Calculated properties

Substitutional Re on the Ag site at the maximum of the generalized stacking fault energy (GSFE) curve for 1/6[11-2] slip on the (111) plane in metallic silver (#225) was studied in DFT (r2SCAN), where its μ(Re) at the nearest site to the fault plane equals 2.31 Bohr magnetons and its magnetic moment of Re far from the fault equals 2.17 Bohr magnetons.